| formula | space group | system | method | remark | result |
|---|---|---|---|---|---|
| gas-phase dissociation RhMe(CO)⁺ → Rh(CO) + CH3⁺ | - | - | ωB97M-V//ωB97X-D3(BJ) | not checked against measurements; unsure, as CCSD(T) disagrees | ΔE_diss(0 K) 4.20 eV |
| gaseous ZnEtI⁺ | - | doublet, cation of: ethyliodozinc | ωB97X-D3(BJ) | - | Hirshfeld charge on Zn 0.61 e; sum of Hirshfeld atomic charges over the CH2CH3 ligand 0.39 e; Hirshfeld charge on I 0.00 e; Hirshfeld ρs(Zn) 0.16; Hirshfeld spin pop. on Et 0.73; Hirshfeld ρs(I) 0.12 |
| Ga2O3 in the amorphous phase | - | Ga atom (bonded to 4 O at 1.81 to 1.86 Å) (the lower in coupling of 2 such), sample 4, generated by quenching, no defect introduced | r²SCAN | such values missed their lab check; a learned potential made the glass | NQCC C_Q for Ga-71 7.5 MHz; asymmetry parameter of the nuclear quadrupole interaction 0.84 |
| gas-phase ion-pair formation e⁻ + GaEt → Ga⁺ + C2H5⁻ + e⁻ | - | - | ωB97M-V//ωB97X-D3(BJ) | not checked against measurements | 0 K thermochemical threshold energy 8.55 eV |
| cobalt disilicide | - | [11-2]-oriented open step edge on the (111) face, CaF2 structure, single-trilayer step on unreconstructed (375) vicinal, complete Si/Co/Si terraces of width 9.4 Å, minimum-energy PBEsol edge termination at the center of the chemical potential window, 5-coordinate Si as its least coordinated site, 1 additional Si per edge repeat compared with bulk plus terraces | LDA on rescaled PBEsol geometries | such dipoles came out smaller than the few measured ones | dipole moment per step-edge period μ_step (positive for a work function decrease) 0.272 D |
| GaN in the flat-layer P6_3/mmc-type hexagonal structure (planarity imposed), with Zn on 16.7% and Nb on 8.33% of cation sites | - | fully relaxed, single Ga36Zn8Nb4N48 SQS | r²SCAN+rVV10 | - | effective coordination number of N 3.7; mean bond length around N 1.966 angstrom |
| W3 cluster adsorbed on monolayer MoS2 | - | minimum-energy piled-up or vertical arrangement | r²SCAN+rVV10 | - | shortest W-W distance in the cluster 2.37 angstrom; d_min(S_surf) 2.25 angstrom; cluster net charge from Bader analysis 1.58 e; net Hirshfeld spin moment of the cluster 0.2 μ_B; adhesion energy of the cluster to the support, without cluster relaxation energy (positive = attractive) 4.52 eV |
| gaseous tBu | - | name: tert-butyl radical | CCSD(T)//ωB97X-D3(BJ) | not checked against measurements | vertical ionization energy 7.18 eV |
| vapor-phase oxidative addition (OA) step Ni(CO)3 + NH3 → NiH(NH2)(CO)3 | - | - | CCSD(T)//ωB97X-D3(BJ) | the same calculation in ωB97M-V missed its lab check on transition metals' reaction enthalpies; a large T1 diagnostic; a species has a lower, rearranged form | enthalpy change of the reaction at 298 K 127.6 kJ/mol |
| quartz (silica) | P3_221 | vacancy–hydrogen complex (V_Si–H_i), charge +1, spin 1, about C1 symmetry, nucleus: Si with 4 O at 1.61 to 1.62 Å, 3.29 Å from the atom with the most spin | DD-PBE0 on HSE06 geometries | the isotropic part lacks core polarization | A_iso(²⁹Si) 0.04 MHz; ²⁹Si anisotropic HFCC A_aniso (A∥ = A_iso + 2A_aniso) -0.32 MHz |
| elementary step CH2NC(CH3)NC* + O* → CHNC(CH3)NC* + OH* on Rh(111) | - | - | harmonic transition-state theory on rev-vdW-DF2 | this method missed its lab check on barriers | log10 of the forward rate coefficient in s⁻¹ per surface site at 200 °C, for unit coverages of the reactants 3.3; log10 of the forward rate coefficient in s⁻¹ per surface site at 300 °C, for unit coverages of the reactants 5.0; log10 of the forward rate coefficient in s⁻¹ per surface site at 400 °C, for unit coverages of the reactants 6.2; 300 °C reverse rate constant per site at unit coverages, log10(k/s⁻¹) 4.2 |
| CH2CHCHCCH2_ad → CH2CCHCCH2_ad + H_ad on PtSi (011) (Si-terminated, axes b < a < c) | - | - | harmonic transition-state theory on rev-vdW-DF2 | this method missed its lab check on barriers | lg(k_fwd/s⁻¹) at 200 °C -4.9; lg(k_fwd/s⁻¹) at 300 °C -1.8; lg(k_fwd/s⁻¹) at 400 °C 0.3; 300 °C reverse rate constant per site at unit coverages, log10(k/s⁻¹) 2.4; log10 of the reaction probability per gas-surface collision at 300 °C 0.0 |